First-principles data

Formula, Space group, Case, Method, Work function [eV]
AlAu3Pd4, "I4/mmm, tetragonal", "(100) surface, 4.1 Å thin film", GGA-PBEsol, 5.25